Calculated properties

AgCu$_2$I$_4$ [P-42m], +1.2% equibiaxial strain in (001) by PET-MAD-S 1.6 (machine-learned potential) → mean atomic volume 33 A^3/atom
Cs4Zn4AsP3 [Imm2] by PBEsol → orientationally averaged effective hole mass (harmonic average) 0.168 m₀, G$_H$ 25.04 GPa, polycrystalline Young's modulus (Hill) 61.31 GPa, ω$_{max}$(Γ) of the simulation cell 331.7 cm^-1, excess enthalpy over a mechanical mixture of P63/mmc CsZnP and P63/mmc CsZnAs 2.762 meV per atom, polycrystalline Poisson's ratio ν (Hill average) 0.224
Ba$_2$PdPtTe$_2$ [Pc] by HISS → average electron effective mass 0.16 m₀
Pt$_2$CuAl [P4mm] by r2SCAN+SOC → DOS within ~0.2 eV of E$_F$ 0.334 states/eV per atom, avg. Fermi velocity v$_F$ 5.154 10⁵ m/s
Pb3SiO8 [Cmmm] by HSE06 → calculated min. direct gap 0.350 eV
CdAlSiN$_3$ [P2$_1$], +3% biaxial strain parallel to (100), zero out-of-plane strain by HSE06 → calculated band gap 3.0 eV
SrSnS$_2$ [Cm] by vdW-DF → mean atomic volume 29 A^3/atom
Al$_3$B$_2$P$_3$As$_2$ [R3m] by r²SCAN → calculated min. direct gap 0.855 eV
Ca$_2$SnTe$_3$ [C2/m] by DD-RSH-CAM → calculated band gap 1.6 eV
NiO$_2$F$_2$ [P-1], -1.2% [010] uniaxial strain by r2SCAN+rVV10 → unit cell dimension a 4.723 Å, b 4.825 Å, c-axis lattice parameter 5.297 Å, density 3.993 g/cc, mean nearest-neighbor separation 1.600 Å, smallest first-neighbour distance of fluorine 1.815 Å
Sr$_2$PtAuN [P4/mmm] by PBEsol → mean atomic volume 22 A^3/atom
Zr2CuSn [P4/mmm], on the lattice of Ti2CuSn by PBEsol (remark: doubtful) → avg. Fermi velocity v$_F$ 3.428 10⁵ m/s